Calculated properties

Crystal & Case & Theory & Remark & Electron energy at the peak of the ionization cross section [eV] \\
\hline
gaseous GeMe3(iPr) & name: isopropyltrimethylgermane & binary-encounter-Bethe (BEB) theory on G0W0 levels//ωB97X-D3(BJ) & not checked against measurements & 69 \\